Simulation summary

AlGaO$_{3}$ (R3c, no. 161), +2.4% (0001) biaxial strain by DFT-LDA => hole mass (harmonic mean over directions) 2.147 m_e, energy relative to the unstrained cell 16.20 meV/atom, mean in-plane stress, positive in tension 12.13 GPa
GeHf$_{5}$N$_{8}$ (I$\bar{4}$, no. 82), (001) in-plane biaxial strain of -2.25%, no out-of-plane cell relaxation by DFT (PBE) => mean distance to the nearest neighbour 1.978 Å, shortest distance from Hf to its first shell of neighbours 2.023 Å, longest distance from Hf to its first shell of neighbours 2.121 Å
HfSiC2 (P63mc) by DFT (PBEsol) (remark: doubtful) => mean electronic relative permittivity 12.94
Ga5InN6 (P3m1), +0.5% biaxial strain in the (0001) plane by GFN1-xTB (tight binding) => volume 13.7 Å³/atom
ordered Cd$_{0.5}$Zn$_{0.5}$O (P$\bar{4}$m2, no. 115), -1% (100) biaxial strain by DFT (PBEsol) => volume 13.7 Å³/atom
SnGe5N8 (F-43m) by DFT (PBE) => hole mass (harmonic mean over directions) 0.955 m_e
CuGaAsCl (I2$_{1}$2$_{1}$2$_{1}$, no. 24), at 4 GPa by DFT (PBE) => computed band gap 0.44 eV
ordered Sc$_{0.6}$In$_{0.4}$N (C2/m, no. 12) by PET-OMat-S+D3(BJ) (machine-learned potential) => volume 11.8 Å³/atom